According to r²SCAN+rVV10, W(NtBu)2(NMe2)2 adsorbed on fluorinated rutile TiO2(110), with 5.2 terminal F and 5.2 bridging F per nm² (non-dissociative adsorption, θ = 0.65 nm⁻²) (remark: the gap nearly closes, so it's sensitive to the cell and method; the surface is metastable, as it has a lower form) has a shortest bond from adsorbate W to surface F of 2.21 Å, a largest change in W-N bond length on adsorption of 0.171 Å and a largest change in C-N bond length on adsorption of -0.011 Å.